Relaxed structures from a DFT study of Co(acac)3 adsorbed on Co/Si-terminated CoSi(100) precovered with 2.6 CH3 per nm²

They can include metastable forms and reference structures, such as a clean host or a free molecule. Learned potentials proposed many of the starting structures, and made any amorphous part.

A slab (C4Co64H12Si64), relaxed in rev-vdW-DF2 with the first 64 atoms held:
144
Lattice="12.4992 0 0 0 12.4992 0 0 0 25" pbc="T T F"
Co 0 2.219 6
Co 6.25 2.219 6
Co 3.125 5.344 6
Co 9.374 5.344 6
Co 0 8.469 6
Co 6.25 8.469 6
Co 3.125 11.594 6
Co 9.374 11.594 6
Si 0.983 0 6.055
Si 7.232 0 6.055
Si 4.107 3.125 6.055
Si 10.357 3.125 6.055
Si 0.983 6.25 6.055
Si 7.232 6.25 6.055
Si 4.107 9.374 6.055
Si 10.357 9.374 6.055
Si 4.687 0.58 6.874
Si 10.937 0.58 6.874
Co 2.468 1.562 6.929
Co 8.718 1.562 6.929
Si 1.562 3.704 6.874
Si 7.812 3.704 6.874
Co 5.593 4.687 6.929
Co 11.842 4.687 6.929
Si 4.687 6.829 6.874
Si 10.937 6.829 6.874
Co 2.468 7.812 6.929
Co 8.718 7.812 6.929
Si 1.562 9.954 6.874
Si 7.812 9.954 6.874
Co 5.593 10.937 6.929
Co 11.842 10.937 6.929
Co 4.687 2.468 8.21
Co 10.937 2.468 8.21
Co 1.562 5.593 8.21
Co 7.812 5.593 8.21
Co 4.687 8.718 8.21
Co 10.937 8.718 8.21
Co 1.562 11.842 8.21
Co 7.812 11.842 8.21
Si 0.58 1.562 8.264
Si 6.829 1.562 8.264
Si 3.704 4.687 8.264
Si 9.954 4.687 8.264
Si 0.58 7.812 8.264
Si 6.829 7.812 8.264
Si 3.704 10.937 8.264
Si 9.954 10.937 8.264
Co 5.344 0 9.139
Co 11.594 0 9.139
Si 3.125 0.983 9.084
Si 9.374 0.983 9.084
Co 2.219 3.125 9.139
Co 8.469 3.125 9.139
Si 0 4.107 9.084
Si 6.25 4.107 9.084
Co 5.344 6.25 9.139
Co 11.594 6.25 9.139
Si 3.125 7.232 9.084
Si 9.374 7.232 9.084
Co 2.219 9.374 9.139
Co 8.469 9.374 9.139
Si 0 10.357 9.084
Si 6.25 10.357 9.084
Co 0.016 2.217 10.416
Co 6.259 2.223 10.425
Co 3.135 5.348 10.425
Co 9.391 5.342 10.416
Co 0.01 8.473 10.425
Co 6.266 8.466 10.417
Co 3.141 11.591 10.416
Co 9.384 11.598 10.425
Si 7.235 0.001 10.492
Si 4.11 3.125 10.492
Si 10.356 3.118 10.488
Si 0.985 6.25 10.491
Si 7.231 6.243 10.488
Si 4.106 9.367 10.488
Si 10.36 9.375 10.492
Si 0.981 12.492 10.488
Si 4.687 0.568 11.301
Si 10.961 0.559 11.314
Co 2.48 1.539 11.304
Si 1.562 3.693 11.301
Si 7.836 3.684 11.314
Co 11.855 4.663 11.304
Si 4.712 6.809 11.314
Si 10.936 6.818 11.301
Co 8.73 7.788 11.304
Si 1.587 9.934 11.314
Si 7.811 9.943 11.301
Co 5.605 10.913 11.304
Co 8.742 1.519 11.357
Co 5.617 4.643 11.357
Co 2.493 7.768 11.357
Co 11.867 10.893 11.357
Co 4.723 2.486 12.603
Co 10.979 2.486 12.581
Co 1.598 5.611 12.603
Co 7.854 5.611 12.581
Co 4.729 8.736 12.581
Co 10.973 8.736 12.603
Co 1.604 11.861 12.581
Co 7.848 11.86 12.603
Si 0.595 1.538 12.847
Si 6.825 1.562 12.783
Si 3.7 4.686 12.783
Si 9.97 4.663 12.847
Si 0.576 7.811 12.782
Si 6.845 7.788 12.847
Si 3.72 10.913 12.846
Si 9.95 10.936 12.783
Co 2.205 3.069 13.404
Co 8.477 3.064 13.411
Co 5.352 6.189 13.411
Co 11.58 6.194 13.404
Co 2.227 9.314 13.41
Co 8.455 9.319 13.404
Co 5.33 12.444 13.404
Co 11.601 12.438 13.411
Si 3.212 0.938 13.456
Si 0.087 4.063 13.456
Si 9.461 7.188 13.456
Si 6.336 10.313 13.456
Si 9.511 0.939 13.599
Si 6.386 4.063 13.599
Si 3.261 7.188 13.6
Si 0.137 10.313 13.599
H 8.487 2.769 15.209
H 5.358 5.887 15.212
H 2.237 9.016 15.212
H 11.607 12.139 15.21
C 8.898 1.69 15.265
C 5.776 4.812 15.268
C 2.647 7.938 15.267
C 12.026 11.063 15.267
H 8.088 1.114 15.733
H 4.971 4.231 15.738
H 1.837 7.36 15.734
H 11.221 10.483 15.738
H 9.761 1.782 15.941
H 6.641 4.909 15.941
H 3.51 8.028 15.943
H 0.392 11.162 15.939

A slab (C4Co64H12Si64), relaxed in rev-vdW-DF2 with the first 64 atoms held:
144
Lattice="12.4992 0 0 0 12.4992 0 0 0 25" pbc="T T F"
Co 0 2.219 6
Co 6.25 2.219 6
Co 3.125 5.344 6
Co 9.374 5.344 6
Co 0 8.469 6
Co 6.25 8.469 6
Co 3.125 11.594 6
Co 9.374 11.594 6
Si 0.983 0 6.055
Si 7.232 0 6.055
Si 4.107 3.125 6.055
Si 10.357 3.125 6.055
Si 0.983 6.25 6.055
Si 7.232 6.25 6.055
Si 4.107 9.374 6.055
Si 10.357 9.374 6.055
Si 4.687 0.58 6.874
Si 10.937 0.58 6.874
Co 2.468 1.562 6.929
Co 8.718 1.562 6.929
Si 1.562 3.704 6.874
Si 7.812 3.704 6.874
Co 5.593 4.687 6.929
Co 11.842 4.687 6.929
Si 4.687 6.829 6.874
Si 10.937 6.829 6.874
Co 2.468 7.812 6.929
Co 8.718 7.812 6.929
Si 1.562 9.954 6.874
Si 7.812 9.954 6.874
Co 5.593 10.937 6.929
Co 11.842 10.937 6.929
Co 4.687 2.468 8.21
Co 10.937 2.468 8.21
Co 1.562 5.593 8.21
Co 7.812 5.593 8.21
Co 4.687 8.718 8.21
Co 10.937 8.718 8.21
Co 1.562 11.842 8.21
Co 7.812 11.842 8.21
Si 0.58 1.562 8.264
Si 6.829 1.562 8.264
Si 3.704 4.687 8.264
Si 9.954 4.687 8.264
Si 0.58 7.812 8.264
Si 6.829 7.812 8.264
Si 3.704 10.937 8.264
Si 9.954 10.937 8.264
Co 5.344 0 9.139
Co 11.594 0 9.139
Si 3.125 0.983 9.084
Si 9.374 0.983 9.084
Co 2.219 3.125 9.139
Co 8.469 3.125 9.139
Si 0 4.107 9.084
Si 6.25 4.107 9.084
Co 5.344 6.25 9.139
Co 11.594 6.25 9.139
Si 3.125 7.232 9.084
Si 9.374 7.232 9.084
Co 2.219 9.374 9.139
Co 8.469 9.374 9.139
Si 0 10.357 9.084
Si 6.25 10.357 9.084
Co 0.015 2.221 10.414
Co 6.27 2.224 10.417
Co 3.135 5.342 10.425
Co 9.386 5.343 10.419
Co 0.01 8.467 10.425
Co 6.267 8.47 10.43
Co 3.143 11.601 10.425
Co 9.394 11.598 10.419
Si 0.989 0.004 10.489
Si 4.113 3.124 10.482
Si 10.35 3.123 10.489
Si 0.984 6.249 10.487
Si 7.227 6.241 10.494
Si 4.117 9.371 10.489
Si 10.354 9.371 10.494
Si 7.235 12.493 10.489
Si 4.712 0.562 11.315
Si 10.945 0.557 11.295
Si 1.573 3.696 11.316
Si 7.831 3.685 11.315
Co 11.852 4.664 11.305
Si 4.706 6.82 11.325
Si 10.942 6.817 11.302
Co 2.483 7.793 11.305
Co 8.734 7.775 11.31
Si 1.57 9.947 11.296
Si 7.827 9.928 11.305
Co 11.861 10.901 11.304
Co 2.488 1.538 11.356
Co 8.74 1.512 11.358
Co 5.611 4.66 11.359
Co 5.62 10.899 11.352
Co 4.713 2.487 12.567
Co 10.97 2.472 12.577
Co 1.588 5.639 12.606
Co 7.837 5.608 12.594
Co 10.986 8.738 12.609
Co 4.729 8.755 12.602
Co 7.859 11.826 12.573
Co 1.615 11.864 12.596
Si 0.585 1.56 12.768
Si 6.812 1.559 12.778
Si 3.693 4.657 12.767
Si 0.611 7.801 12.847
Si 3.719 10.947 12.79
Si 9.963 4.664 12.854
Si 6.833 7.795 12.866
Si 9.974 10.943 12.871
Co 8.472 3.058 13.405
Co 11.58 6.198 13.409
Co 2.219 9.333 13.401
Co 8.491 9.298 13.394
Co 5.37 12.441 13.426
Co 11.62 12.439 13.378
Co 2.185 3.091 13.453
Si 0.073 4.069 13.451
Co 5.298 6.199 13.456
Si 3.213 7.215 13.457
Si 9.465 7.17 13.456
Si 0.108 10.321 13.452
Si 9.502 0.919 13.586
Si 3.264 0.951 13.587
Si 6.361 4.048 13.587
Si 6.383 10.303 13.594
H 8.502 2.761 15.206
H 5.365 12.132 15.22
C 2.608 1.645 15.268
C 8.895 1.675 15.257
H 2.148 2.698 15.265
C 5.75 4.761 15.277
H 5.311 5.823 15.271
C 5.782 11.054 15.269
H 1.822 1.008 15.698
H 8.079 1.107 15.724
H 4.96 4.146 15.73
H 4.976 10.471 15.736
H 9.76 1.75 15.932
H 6.619 4.842 15.946
H 6.647 11.141 15.942
H 3.464 1.732 15.954

A slab (C4Co64H12Si64), relaxed in rev-vdW-DF2 with the first 64 atoms held:
144
Lattice="12.4992 0 0 0 12.4992 0 0 0 25" pbc="T T F"
Co 0 2.219 6
Co 6.25 2.219 6
Co 3.125 5.344 6
Co 9.374 5.344 6
Co 0 8.469 6
Co 6.25 8.469 6
Co 3.125 11.594 6
Co 9.374 11.594 6
Si 0.983 0 6.055
Si 7.232 0 6.055
Si 4.107 3.125 6.055
Si 10.357 3.125 6.055
Si 0.983 6.25 6.055
Si 7.232 6.25 6.055
Si 4.107 9.374 6.055
Si 10.357 9.374 6.055
Si 4.687 0.58 6.874
Si 10.937 0.58 6.874
Co 2.468 1.562 6.929
Co 8.718 1.562 6.929
Si 1.562 3.704 6.874
Si 7.812 3.704 6.874
Co 5.593 4.687 6.929
Co 11.842 4.687 6.929
Si 4.687 6.829 6.874
Si 10.937 6.829 6.874
Co 2.468 7.812 6.929
Co 8.718 7.812 6.929
Si 1.562 9.954 6.874
Si 7.812 9.954 6.874
Co 5.593 10.937 6.929
Co 11.842 10.937 6.929
Co 4.687 2.468 8.21
Co 10.937 2.468 8.21
Co 1.562 5.593 8.21
Co 7.812 5.593 8.21
Co 4.687 8.718 8.21
Co 10.937 8.718 8.21
Co 1.562 11.842 8.21
Co 7.812 11.842 8.21
Si 0.58 1.562 8.264
Si 6.829 1.562 8.264
Si 3.704 4.687 8.264
Si 9.954 4.687 8.264
Si 0.58 7.812 8.264
Si 6.829 7.812 8.264
Si 3.704 10.937 8.264
Si 9.954 10.937 8.264
Co 5.344 0 9.139
Co 11.594 0 9.139
Si 3.125 0.983 9.084
Si 9.374 0.983 9.084
Co 2.219 3.125 9.139
Co 8.469 3.125 9.139
Si 0 4.107 9.084
Si 6.25 4.107 9.084
Co 5.344 6.25 9.139
Co 11.594 6.25 9.139
Si 3.125 7.232 9.084
Si 9.374 7.232 9.084
Co 2.219 9.374 9.139
Co 8.469 9.374 9.139
Si 0 10.357 9.084
Si 6.25 10.357 9.084
Co 0.014 2.223 10.425
Co 6.264 2.219 10.417
Co 3.14 5.341 10.42
Co 9.383 5.344 10.423
Co 0.019 8.471 10.428
Co 6.263 8.473 10.428
Co 3.143 11.599 10.417
Co 9.393 11.595 10.414
Si 4.103 3.118 10.491
Si 10.364 3.127 10.485
Si 0.981 6.242 10.492
Si 7.229 6.25 10.492
Si 4.111 9.372 10.495
Si 10.367 9.374 10.487
Si 0.985 12.496 10.487
Si 7.23 12.498 10.487
Si 4.711 0.557 11.313
Si 10.95 0.569 11.319
Co 8.728 1.542 11.302
Si 1.583 3.688 11.315
Si 7.811 3.696 11.299
Co 5.604 4.66 11.309
Si 4.695 6.815 11.304
Si 10.961 6.82 11.322
Co 2.486 7.779 11.306
Co 8.735 7.782 11.303
Si 1.572 9.933 11.302
Si 7.824 9.935 11.296
Co 2.49 1.517 11.358
Co 11.862 4.662 11.357
Co 5.618 10.89 11.357
Co 11.864 10.911 11.352
Co 4.723 2.48 12.583
Co 10.963 2.504 12.591
Co 1.594 5.614 12.594
Co 7.848 5.624 12.61
Co 4.739 8.724 12.603
Co 10.987 8.754 12.592
Co 1.596 11.841 12.575
Co 7.855 11.85 12.575
Si 0.562 1.552 12.773
Si 9.956 4.67 12.773
Si 3.7 10.939 12.788
Si 9.967 10.935 12.775
Si 6.846 1.542 12.851
Si 3.714 4.657 12.852
Si 0.592 7.802 12.863
Si 6.857 7.818 12.874
Co 2.215 3.06 13.41
Co 8.452 3.078 13.405
Co 5.335 6.187 13.407
Co 2.239 9.305 13.388
Co 8.498 9.322 13.384
Co 5.358 12.435 13.408
Si 9.455 0.954 13.456
Si 6.336 4.053 13.456
Co 11.559 6.204 13.455
Si 3.218 7.179 13.453
Si 9.473 7.211 13.452
Co 11.575 12.458 13.454
Si 3.249 0.924 13.588
Si 0.121 4.062 13.593
Si 0.131 10.312 13.588
Si 6.391 10.304 13.594
H 2.223 2.752 15.205
H 5.382 12.142 15.208
C 2.63 1.671 15.258
C 12.003 4.774 15.28
H 11.553 5.831 15.271
C 12.009 11.026 15.276
C 5.794 11.063 15.265
H 11.558 12.084 15.264
H 1.815 1.097 15.721
H 11.219 4.149 15.73
H 11.225 10.4 15.725
H 4.991 10.483 15.74
H 3.49 1.755 15.939
H 0.375 11.113 15.949
H 6.663 11.156 15.932
H 0.371 4.864 15.951

A slab (C4Co64H12Si64), relaxed in rev-vdW-DF2 with the first 64 atoms held:
144
Lattice="12.4992 0 0 0 12.4992 0 0 0 25" pbc="T T F"
Co 0 2.219 6
Co 6.25 2.219 6
Co 3.125 5.344 6
Co 9.374 5.344 6
Co 0 8.469 6
Co 6.25 8.469 6
Co 3.125 11.594 6
Co 9.374 11.594 6
Si 0.983 0 6.055
Si 7.232 0 6.055
Si 4.107 3.125 6.055
Si 10.357 3.125 6.055
Si 0.983 6.25 6.055
Si 7.232 6.25 6.055
Si 4.107 9.374 6.055
Si 10.357 9.374 6.055
Si 4.687 0.58 6.874
Si 10.937 0.58 6.874
Co 2.468 1.562 6.929
Co 8.718 1.562 6.929
Si 1.562 3.704 6.874
Si 7.812 3.704 6.874
Co 5.593 4.687 6.929
Co 11.842 4.687 6.929
Si 4.687 6.829 6.874
Si 10.937 6.829 6.874
Co 2.468 7.812 6.929
Co 8.718 7.812 6.929
Si 1.562 9.954 6.874
Si 7.812 9.954 6.874
Co 5.593 10.937 6.929
Co 11.842 10.937 6.929
Co 4.687 2.468 8.21
Co 10.937 2.468 8.21
Co 1.562 5.593 8.21
Co 7.812 5.593 8.21
Co 4.687 8.718 8.21
Co 10.937 8.718 8.21
Co 1.562 11.842 8.21
Co 7.812 11.842 8.21
Si 0.58 1.562 8.264
Si 6.829 1.562 8.264
Si 3.704 4.687 8.264
Si 9.954 4.687 8.264
Si 0.58 7.812 8.264
Si 6.829 7.812 8.264
Si 3.704 10.937 8.264
Si 9.954 10.937 8.264
Co 5.344 0 9.139
Co 11.594 0 9.139
Si 3.125 0.983 9.084
Si 9.374 0.983 9.084
Co 2.219 3.125 9.139
Co 8.469 3.125 9.139
Si 0 4.107 9.084
Si 6.25 4.107 9.084
Co 5.344 6.25 9.139
Co 11.594 6.25 9.139
Si 3.125 7.232 9.084
Si 9.374 7.232 9.084
Co 2.219 9.374 9.139
Co 8.469 9.374 9.139
Si 0 10.357 9.084
Si 6.25 10.357 9.084
Co 0.014 2.216 10.425
Co 6.267 2.225 10.422
Co 3.138 5.344 10.426
Co 9.39 5.344 10.416
Co 0.014 8.477 10.425
Co 6.262 8.465 10.417
Co 3.147 11.599 10.42
Co 9.383 11.592 10.422
Si 7.228 0.001 10.492
Si 4.108 3.117 10.493
Si 10.361 3.125 10.485
Si 7.227 6.244 10.491
Si 0.99 6.25 10.485
Si 4.104 9.367 10.49
Si 10.362 9.377 10.49
Si 0.99 12.494 10.487
Si 4.699 0.558 11.305
Si 10.953 0.57 11.314
Co 8.734 1.532 11.304
Si 1.577 3.693 11.322
Si 7.825 3.683 11.3
Co 11.858 4.67 11.303
Si 4.708 6.806 11.315
Si 10.938 6.822 11.299
Co 8.727 7.785 11.304
Si 1.591 9.939 11.318
Si 7.812 9.941 11.297
Co 5.607 10.902 11.307
Co 2.489 1.533 11.358
Co 5.615 4.636 11.361
Co 2.493 7.775 11.352
Co 11.862 10.91 11.358
Co 4.725 2.456 12.584
Co 10.979 2.517 12.6
Co 1.595 5.635 12.595
Co 7.855 5.591 12.581
Co 4.724 8.731 12.583
Co 10.974 8.737 12.599
Co 1.597 11.857 12.576
Co 7.852 11.869 12.604
Si 0.579 1.532 12.771
Si 3.688 4.668 12.779
Si 9.982 4.686 12.838
Si 0.58 7.818 12.784
Si 9.96 10.923 12.771
Si 6.844 1.572 12.875
Si 6.842 7.785 12.851
Si 3.707 10.932 12.874
Si 9.47 0.952 13.448
Co 8.494 3.067 13.392
Co 5.35 6.177 13.408
Co 11.585 6.207 13.407
Co 2.225 9.313 13.419
Co 8.456 9.321 13.397
Co 5.361 12.428 13.39
Co 2.191 3.074 13.455
Si 0.095 4.092 13.456
Si 9.46 7.191 13.454
Si 6.341 10.297 13.452
Co 11.563 12.462 13.453
Si 3.243 0.921 13.583
Si 6.377 4.043 13.588
Si 3.255 7.184 13.601
Si 0.133 10.321 13.586
H 5.385 5.887 15.207
H 2.225 9.004 15.221
C 2.625 1.633 15.272
H 2.19 2.697 15.266
C 5.785 4.803 15.261
C 2.654 7.932 15.275
C 11.988 11.028 15.267
H 11.532 12.083 15.262
H 1.832 1.018 15.72
H 4.974 4.235 15.738
H 1.854 7.344 15.747
H 11.203 10.397 15.707
H 3.49 1.706 15.947
H 6.653 4.887 15.93
H 3.521 8.033 15.944
H 0.35 11.115 15.945

A slab (C19Co65H33O6Si64), relaxed in rev-vdW-DF2 with the first 64 atoms held:
187
Lattice="12.4992 0 0 0 12.4992 0 0 0 30" pbc="T T F"
Co 0 2.219 6
Co 6.25 2.219 6
Co 3.125 5.344 6
Co 9.374 5.344 6
Co 0 8.469 6
Co 6.25 8.469 6
Co 3.125 11.594 6
Co 9.374 11.594 6
Si 0.983 0 6.055
Si 7.232 0 6.055
Si 4.107 3.125 6.055
Si 10.357 3.125 6.055
Si 0.983 6.25 6.055
Si 7.232 6.25 6.055
Si 4.107 9.374 6.055
Si 10.357 9.374 6.055
Si 4.687 0.58 6.874
Si 10.937 0.58 6.874
Co 2.468 1.562 6.929
Co 8.718 1.562 6.929
Si 1.562 3.704 6.874
Si 7.812 3.704 6.874
Co 5.593 4.687 6.929
Co 11.842 4.687 6.929
Si 4.687 6.829 6.874
Si 10.937 6.829 6.874
Co 2.468 7.812 6.929
Co 8.718 7.812 6.929
Si 1.562 9.954 6.874
Si 7.812 9.954 6.874
Co 5.593 10.937 6.929
Co 11.842 10.937 6.929
Co 4.687 2.468 8.21
Co 10.937 2.468 8.21
Co 1.562 5.593 8.21
Co 7.812 5.593 8.21
Co 4.687 8.718 8.21
Co 10.937 8.718 8.21
Co 1.562 11.842 8.21
Co 7.812 11.842 8.21
Si 0.58 1.562 8.264
Si 6.829 1.562 8.264
Si 3.704 4.687 8.264
Si 9.954 4.687 8.264
Si 0.58 7.812 8.264
Si 6.829 7.812 8.264
Si 3.704 10.937 8.264
Si 9.954 10.937 8.264
Co 5.344 0 9.139
Co 11.594 0 9.139
Si 3.125 0.983 9.084
Si 9.374 0.983 9.084
Co 2.219 3.125 9.139
Co 8.469 3.125 9.139
Si 0 4.107 9.084
Si 6.25 4.107 9.084
Co 5.344 6.25 9.139
Co 11.594 6.25 9.139
Si 3.125 7.232 9.084
Si 9.374 7.232 9.084
Co 2.219 9.374 9.139
Co 8.469 9.374 9.139
Si 0 10.357 9.084
Si 6.25 10.357 9.084
Co 0.009 2.228 10.42
Co 6.274 2.226 10.418
Co 3.145 5.349 10.418
Co 9.4 5.362 10.429
Co 0.008 8.454 10.421
Co 6.274 8.473 10.421
Co 3.136 11.592 10.417
Co 9.383 11.588 10.416
Si 4.117 3.12 10.481
Si 10.355 3.133 10.49
Si 7.234 6.25 10.501
Si 0.995 6.254 10.48
Si 4.112 9.363 10.483
Si 10.351 9.361 10.498
Si 0.987 12.496 10.477
Si 7.226 12.495 10.488
Si 4.707 0.565 11.302
Si 10.937 0.564 11.291
Co 2.485 1.527 11.335
Co 8.728 1.529 11.307
Si 1.597 3.694 11.297
Si 7.826 3.683 11.306
Co 5.623 4.641 11.349
Co 11.847 4.687 11.334
Si 4.707 6.803 11.32
Si 10.961 6.811 11.332
Si 1.569 9.936 11.307
Si 7.827 9.93 11.334
Co 5.61 10.896 11.343
Co 11.846 10.904 11.292
Co 2.487 7.786 11.354
Co 8.724 7.801 11.385
Co 4.719 2.48 12.562
Co 10.969 2.482 12.597
Co 1.606 5.626 12.579
Co 7.864 5.587 12.586
Co 4.721 8.729 12.572
Co 10.956 8.699 12.618
Co 7.832 11.837 12.574
Co 1.584 11.869 12.578
Si 0.584 1.522 12.77
Si 3.698 4.675 12.783
Si 0.573 7.767 12.788
Si 6.83 7.812 12.818
Si 3.681 10.923 12.755
Si 9.957 10.899 12.82
Si 6.824 1.559 12.873
Si 9.973 4.678 12.853
Si 9.458 0.898 13.434
Co 8.492 3.043 13.402
Co 2.21 3.056 13.411
Si 0.122 4.004 13.397
Co 5.344 6.177 13.415
Co 2.19 9.334 13.44
Si 0.082 10.304 13.423
Co 5.33 12.443 13.393
Co 11.572 12.426 13.399
Si 3.247 0.928 13.563
Si 6.381 4.041 13.585
Co 11.625 6.116 13.579
Si 9.482 7.135 13.565
Si 3.239 7.205 13.593
Co 8.461 9.316 13.598
Si 6.318 10.32 13.578
H 5.253 12.193 15.149
H 2.189 2.674 15.219
H 5.235 5.744 15.226
H 2.274 9.127 15.214
C 5.658 11.105 15.225
C 2.628 1.616 15.258
C 5.744 4.717 15.275
O 9.02 7.192 15.294
H 6.065 7.75 15.326
C 2.628 8.024 15.254
C 8.174 8.355 15.377
H 1.722 5.344 15.456
H 11.12 11.462 15.472
O 11.642 6.214 15.616
H 1.83 0.996 15.693
H 4.977 4.062 15.716
H 1.793 7.509 15.743
C 8.877 9.578 15.656
H 4.82 10.543 15.663
H 8.553 2.788 15.843
H 3.486 1.702 15.942
H 3.501 8.078 15.924
H 8.269 10.449 15.908
H 6.598 4.858 15.956
C 12.145 5.052 16.044
C 6.849 8.052 16.041
H 6.473 11.213 15.957
C 10.209 9.655 16.184
C 1.118 5.024 16.317
C 11.34 3.985 16.441
C 10.784 11.012 16.443
O 10.949 8.664 16.507
H 11.808 3.006 16.556
H 1.441 4.026 16.638
H 6.49 8.928 16.598
C 9.968 4.104 16.739
C 9.091 2.89 16.814
Co 10.241 6.905 16.765
H 6.995 7.229 16.753
H 10.023 11.696 16.846
H 9.676 1.972 16.956
O 9.392 5.221 16.986
H 1.282 5.731 17.148
H 11.65 10.949 17.113
H 8.331 3 17.601
O 8.954 7.63 17.933
O 11.523 6.609 18.13
C 9.093 7.791 19.194
C 11.38 6.894 19.366
H 7.665 9.373 19.417
H 7.013 7.753 19.704
H 0.948 7.138 19.863
C 10.232 7.461 19.937
C 7.889 8.396 19.872
H 0.322 5.502 20.123
C 0.078 6.569 20.223
H 8.046 8.524 20.95
H 10.226 7.654 21.007
H 12.404 6.805 21.279

A slab (C19Co65H33O6Si64), relaxed in rev-vdW-DF2 with the first 64 atoms held:
187
Lattice="12.4992 0 0 0 12.4992 0 0 0 30" pbc="T T F"
Co 0 2.219 6
Co 6.25 2.219 6
Co 3.125 5.344 6
Co 9.374 5.344 6
Co 0 8.469 6
Co 6.25 8.469 6
Co 3.125 11.594 6
Co 9.374 11.594 6
Si 0.983 0 6.055
Si 7.232 0 6.055
Si 4.107 3.125 6.055
Si 10.357 3.125 6.055
Si 0.983 6.25 6.055
Si 7.232 6.25 6.055
Si 4.107 9.374 6.055
Si 10.357 9.374 6.055
Si 4.687 0.58 6.874
Si 10.937 0.58 6.874
Co 2.468 1.562 6.929
Co 8.718 1.562 6.929
Si 1.562 3.704 6.874
Si 7.812 3.704 6.874
Co 5.593 4.687 6.929
Co 11.842 4.687 6.929
Si 4.687 6.829 6.874
Si 10.937 6.829 6.874
Co 2.468 7.812 6.929
Co 8.718 7.812 6.929
Si 1.562 9.954 6.874
Si 7.812 9.954 6.874
Co 5.593 10.937 6.929
Co 11.842 10.937 6.929
Co 4.687 2.468 8.21
Co 10.937 2.468 8.21
Co 1.562 5.593 8.21
Co 7.812 5.593 8.21
Co 4.687 8.718 8.21
Co 10.937 8.718 8.21
Co 1.562 11.842 8.21
Co 7.812 11.842 8.21
Si 0.58 1.562 8.264
Si 6.829 1.562 8.264
Si 3.704 4.687 8.264
Si 9.954 4.687 8.264
Si 0.58 7.812 8.264
Si 6.829 7.812 8.264
Si 3.704 10.937 8.264
Si 9.954 10.937 8.264
Co 5.344 0 9.139
Co 11.594 0 9.139
Si 3.125 0.983 9.084
Si 9.374 0.983 9.084
Co 2.219 3.125 9.139
Co 8.469 3.125 9.139
Si 0 4.107 9.084
Si 6.25 4.107 9.084
Co 5.344 6.25 9.139
Co 11.594 6.25 9.139
Si 3.125 7.232 9.084
Si 9.374 7.232 9.084
Co 2.219 9.374 9.139
Co 8.469 9.374 9.139
Si 0 10.357 9.084
Si 6.25 10.357 9.084
Co 0.009 2.228 10.42
Co 6.27 2.224 10.415
Co 3.148 5.347 10.415
Co 9.398 5.364 10.43
Co 0.006 8.454 10.412
Co 6.272 8.476 10.429
Co 3.134 11.596 10.413
Co 9.386 11.584 10.419
Si 4.114 3.126 10.483
Si 10.354 3.134 10.496
Si 0.992 6.246 10.473
Si 7.238 6.242 10.51
Si 4.114 9.381 10.473
Si 10.354 9.363 10.508
Si 0.983 12.496 10.475
Si 7.227 12.494 10.49
Si 4.699 0.568 11.297
Si 10.941 0.56 11.292
Co 2.477 1.532 11.335
Co 8.73 1.524 11.305
Si 1.597 3.692 11.302
Si 7.814 3.68 11.311
Co 11.847 4.689 11.339
Si 4.7 6.822 11.282
Si 10.962 6.817 11.33
Co 2.478 7.807 11.312
Si 1.547 9.93 11.312
Si 7.834 9.936 11.336
Co 5.608 10.904 11.341
Co 11.845 10.893 11.316
Co 5.617 4.644 11.35
Co 8.736 7.801 11.394
Co 4.708 2.477 12.557
Co 10.98 2.483 12.602
Co 1.618 5.618 12.57
Co 7.859 5.568 12.603
Co 10.973 8.703 12.631
Co 4.728 8.764 12.583
Co 1.575 11.833 12.556
Co 7.833 11.835 12.584
Si 0.59 1.513 12.779
Si 3.733 4.653 12.834
Si 0.586 7.767 12.778
Si 6.846 7.833 12.786
Si 3.676 10.931 12.762
Si 6.816 1.583 12.861
Si 9.987 4.678 12.869
Si 9.955 10.883 12.854
Co 5.351 6.234 13.339
Si 9.463 0.899 13.428
Co 8.508 3.04 13.38
Co 2.201 3.064 13.427
Si 0.12 4.019 13.418
Si 3.254 7.183 13.431
Co 11.574 12.429 13.392
Co 5.322 12.461 13.391
Co 2.226 9.257 13.47
Si 3.226 0.925 13.561
Co 11.646 6.143 13.571
Si 9.495 7.118 13.567
Co 8.432 9.292 13.623
Si 0.084 10.306 13.567
Si 6.304 10.348 13.581
Si 6.369 4.059 13.677
H 5.223 12.23 15.136
H 2.183 2.704 15.226
H 2.063 9.334 15.194
C 0.994 9.804 15.224
C 5.623 11.139 15.223
C 2.617 1.639 15.256
H 6.322 6.944 15.273
O 9.021 7.11 15.295
C 8.089 8.2 15.348
H 1.72 6.453 15.518
C 5.989 3.949 15.563
O 11.698 6.433 15.584
H 4.773 10.583 15.646
H 10.922 11.449 15.565
H 1.815 1.031 15.703
C 8.653 9.473 15.698
H 5.027 4.416 15.829
H 0.399 9.07 15.783
H 1.153 10.724 15.806
H 3.479 1.724 15.934
H 5.955 2.886 15.855
H 1.991 4.738 15.949
C 6.756 7.755 15.893
H 6.035 8.581 15.921
C 12.415 5.382 15.976
H 7.957 10.27 15.959
H 6.415 11.258 15.977
H 9.196 2.525 16.091
H 6.8 4.45 16.118
C 1.38 5.628 16.155
C 9.959 9.664 16.256
C 11.823 4.2 16.441
C 10.43 11.065 16.494
H 12.46 3.325 16.575
O 10.759 8.733 16.609
H 9.588 11.743 16.692
C 10.461 4.094 16.773
Co 10.251 6.898 16.773
O 9.678 5.098 16.942
H 6.905 7.353 16.905
C 9.823 2.749 16.976
H 10.574 1.952 17.061
H 1.516 5.92 17.211
H 11.163 11.097 17.31
H 9.165 2.761 17.856
O 8.875 7.402 17.956
O 11.564 6.721 18.121
C 9.007 7.58 19.215
C 11.397 6.991 19.359
H 7.346 8.915 19.442
H 6.978 7.22 19.797
H 0.921 7.497 19.836
C 10.193 7.41 19.94
C 7.741 8.004 19.916
H 0.512 5.793 20.098
C 0.134 6.821 20.203
H 10.176 7.603 21.011
H 7.904 8.189 20.984
H 12.441 7.032 21.262
